Calculated properties

orthorhombic Ca<sub>2</sub>ZnAsSb (Cmc2<sub>1</sub>)
functional: LDA
electron effective mass m*: 0.26 m₀

trigonal LiInGeF<sub>6</sub> (P312)
functional: r2SCAN
electron effective mass m*: 0.82 m₀

tetragonal Ga<sub>4</sub>Sn<sub>2</sub>TeS (I-4)
functional: TM
remark: doubtful: the gap is so narrow that the bands may be inverted
electron effective mass m*: 0.03 m₀

monoclinic Ac<sub>4</sub>N<sub>2</sub>O<sub>2</sub>BrCl (Cm)
functional: r2SCAN
electron effective mass m*: 0.34 m₀